crystal; case; functional; remark; result
Al(Me-amd)(C2H5)2 adsorbed on Al-terminated θ-CuAl2(001); Me-amd: N,N'-dimethylacetamidinate; rev-vdW-DF2; this method missed its lab check on binding energies; "Gibbs free energy change on adsorption (harmonic) at 200 °C and 10 Pa -0.07 eV; Gibbs free energy change on adsorption (harmonic) at 300 °C and 10 Pa 0.29 eV"
Al(C2H5)2Cl surface species on a RuAl(100) slab with aluminum termination; -; r2SCAN+rVV10//rev-vdW-DF2; the same calculation in rev-vdW-DF2 missed its lab check on binding energies; Gibbs free energy change on adsorption (harmonic) at 400 °C and 10 Pa -0.09 eV
CH3C(CH2)CH3 surface species on a NiAl(100) slab with aluminum termination; -; optB88-vdW//rev-vdW-DF2; the same calculation in rev-vdW-DF2 missed its lab check on binding energies; "Gibbs free energy change on adsorption (harmonic) at 200 °C and 10 Pa -0.39 eV; Gibbs free energy change on adsorption (harmonic) at 300 °C and 10 Pa -0.12 eV; Gibbs free energy change on adsorption (harmonic) at 400 °C and 10 Pa 0.14 eV"
H2O surface species on a Ni2Al3(10-11) slab with aluminum termination; -; r2SCAN+rVV10//rev-vdW-DF2; the same calculation in rev-vdW-DF2 missed its lab check on binding energies; "Gibbs free energy change on adsorption (harmonic) at 200 °C and 10 Pa 0.23 eV; Gibbs free energy change on adsorption (harmonic) at 300 °C and 10 Pa 0.45 eV; Gibbs free energy change on adsorption (harmonic) at 400 °C and 10 Pa 0.66 eV"
Al(Me-amd)(CH3)2 adsorbed on Al/Cu-terminated η2-CuAl(001) (axes b < c < a); Me-amd: N,N'-dimethylacetamidinate; r2SCAN+rVV10//rev-vdW-DF2; the same calculation in rev-vdW-DF2 missed its lab check on binding energies; "Gibbs free energy change on adsorption (harmonic) at 200 °C and 10 Pa -0.30 eV; Gibbs free energy change on adsorption (harmonic) at 300 °C and 10 Pa 0.05 eV; Gibbs free energy change on adsorption (harmonic) at 400 °C and 10 Pa 0.40 eV"
CH3 adsorbed on Rh(100); -; rev-vdW-DF2; this method missed its lab check on binding energies; "Gibbs free energy change on adsorption (harmonic) at 200 °C and 10 Pa -1.01 eV; Gibbs free energy change on adsorption (harmonic) at 300 °C and 10 Pa -0.77 eV; Gibbs free energy change on adsorption (harmonic) at 400 °C and 10 Pa -0.54 eV"
Al(N(CH3)2)2(CH3O) adsorbed on Al-terminated D023-ZrAl3(110); -; RPBE//rev-vdW-DF2; the same calculation in rev-vdW-DF2 missed its lab check on binding energies; "Gibbs free energy change on adsorption (harmonic) at 200 °C and 10 Pa -0.04 eV; Gibbs free energy change on adsorption (harmonic) at 300 °C and 10 Pa 0.31 eV; Gibbs free energy change on adsorption (harmonic) at 400 °C and 10 Pa 0.66 eV"
adsorbed HI on Si/Ti-terminated Ti5Si3(0001); -; optB88-vdW//rev-vdW-DF2; "the same calculation in rev-vdW-DF2 missed its lab check on binding energies; the program warned about an electronic state; some starts fell apart, so it may be short-lived"; "Gibbs free energy change on adsorption (harmonic) at 200 °C and 10 Pa 0.25 eV; Gibbs free energy change on adsorption (harmonic) at 300 °C and 10 Pa 0.47 eV; Gibbs free energy change on adsorption (harmonic) at 400 °C and 10 Pa 0.69 eV"
SiCl3CH3 on the Ni/Si-terminated NiSi(010) surface (b < a < c setting); -; r2SCAN+rVV10//rev-vdW-DF2; the same calculation in rev-vdW-DF2 missed its lab check on binding energies; "Gibbs free energy change on adsorption (harmonic) at 200 °C and 10 Pa 0.71 eV; Gibbs free energy change on adsorption (harmonic) at 300 °C and 10 Pa 0.95 eV; Gibbs free energy change on adsorption (harmonic) at 400 °C and 10 Pa 1.18 eV"
F adatom on Pt(111); -; rev-vdW-DF2; this method missed its lab check on binding energies; "Gibbs free energy change on adsorption (harmonic) at 200 °C and 10 Pa -2.14 eV; Gibbs free energy change on adsorption (harmonic) at 300 °C and 10 Pa -1.94 eV; Gibbs free energy change on adsorption (harmonic) at 400 °C and 10 Pa -1.75 eV"